DFT results

[r2SCAN+rVV10] Cs3AuTe2 (R-3c): EFG tensor eigenvalue V_zz for Au = -50.5 ×10²¹ V/m², asymmetry parameter η of the Au EFG tensor = 0.00
[r2SCAN with HSE06 band edges] BeZnSi2As4 (I-4), Mn on Zn's site, in the growth that favours it most (remark: further charges may be stable): E_f(q = +2, E_F = E_VBM) = 0.91 eV, E_f(q = +1, E_F = E_VBM) = 0.48 eV, E_f(q = 0, E_F = E_VBM) = 0.39 eV
[r2SCAN + SOC] TiFeSn (Pnma): titanium orbital moment m_orb for S ∥ a = -0.017 Bohr magnetons, iron orbital moment m_orb for S ∥ a = 0.059 Bohr magnetons, Fe orbital moment for magnetization along the b axis = 0.056 Bohr magnetons
[r²SCAN] NbPt2Cu (#59): EFG tensor eigenvalue V_zz for Pt = 5.78 ×10²¹ V/m², asymmetry parameter η of the Pt EFG tensor = 0.32
[r²SCAN] NaLa2OsO6 (#14), Mössbauer hyperfine parameters of 189Os: osmium nuclear quadrupole coupling e²Qq = 1.79 mm/s, EFG tensor eigenvalue V_zz for Os = 2.52 ×10²¹ V/m²
[r2SCAN with HSE06 band edges] scheelite-type SrMoO4 (#88), Sr vacancy (VSr) (remark: further charges may be stable): unpaired electron number in the q = +2 state = 0.00
[r2SCAN + SOC] V2CrAs4 (#12): orbital moment per V atom for M ∥ [0.84 0 1] = -0.013 Bohr magnetons, orbital moment per Cr atom for M ∥ [0.84 0 1] = -0.014 Bohr magnetons, Cr orbital moment for magnetization along the b axis = -0.013 Bohr magnetons
[r2SCAN+rVV10] orthorhombic Pt2Ge3 (100)/hexagonal CdS (10-10) interface (remark: this method failed a lab check: work of separation): work of separation = 0.87 J m⁻²
[r2SCAN + SOC] SrP8N14 (#63), n-type carriers: Seebeck coefficient at 300 K and a carrier concentration of 1e+18 cm⁻³ = -505 μV K⁻¹, Seebeck coefficient at 300 K and a carrier concentration of 1e+19 cm⁻³ = -308 μV K⁻¹, Seebeck coefficient at 300 K and a carrier concentration of 1e+20 cm⁻³ = -127 μV K⁻¹, Seebeck coefficient at 300 K and a carrier concentration of 1e+21 cm⁻³ = -35 μV K⁻¹
[r²SCAN] BaLa2Rh (R3m): Rh 4d orbital occupancy per atom = 8.3, mean energy of the filled rhodium 4d states measured from the Fermi level = -2.82 eV
[r2SCAN+rVV10 with HSE06 band edges] R3c BiAlO3(11-20) on F-43m GaSb(110): conduction band lineup (BiAlO3 measured from GaSb) = -0.10 eV
[r²SCAN] La2IrPd3Ga4 (#115): magnitude of e²qQ/h at the Ir site = 102 MHz, highest-frequency Ir NQR line = 51.0 MHz